Simulation summary

* CuGaW2O8 in P2, +1.5% biaxial strain in the (001) plane: GGA-PBEsol lattice parameter a 4.667 Å, b-axis length 5.719 Å, lattice constant c 4.864 Å, mass density 8.045 g/cm³, ⟨d_NN⟩ 1.884 Å, shortest W–neighbor distance in the first coordination shell 1.815 Å
* SrPd2As2 in P4/nmm: optB88-vdW mean atomic volume 20.8 A^3/atom
* SnTiSe4, sheet: GGA-PBE (remark: doubtful) electronic DOS in a window of about ±0.2 eV centered on the Fermi energy 0.201 states/eV per atom
* YGa3 in Pm-3m: GGA-PBEsol (remark: without LO-TO splitting) highest-frequency Γ mode without LO–TO splitting 212 cm⁻¹
* TiV2NbO8 in C2/m: MACE-MPA-0 (machine-learned potential) lowest Γ-point phonon frequency excluding acoustic modes (imaginary reported as negative) -353.9 cm⁻¹
* SnSi3C2Ge2 in Pmm2, +0.75% uniaxial strain along [010]: PET-OMAD-S (machine-learned potential) (remark: doubtful: it relaxed to a cell whose proportions differ from the given one's by over 8%) elastic strain energy 0.229 meV per atom, applied uniaxial stress (σ > 0 for tension) 0.618 GPa
* PbSiGe2 in Pmm2: AM05 (remark: doubtful) electronic DOS in a window of about ±0.2 eV centered on the Fermi energy 0.073 states/eV per atom
* GdIn in Pm-3m, on the lattice of CaIn: PET-OMat-S (machine-learned potential) elastic tensor component C11 36.32 GPa, elastic tensor component C12 43.91 GPa, elastic tensor component C44 35.36 GPa